Task: estimate the GGA-PBE result for cubic hafnium oxide (Fm-3m, cubic).
Answer: lowest optical phonon at the zone centre (negative if imaginary) 231.9 cm⁻¹